| formula | symmetry | method | alloy formation enthalpy from the R3 parent compounds Ru₄GeSn₃ and Os₄GeSn₃ [meV/atom] |
|---|---|---|---|
| OsRu₃GeSn₃ | P1 | AM05 | -5.635 |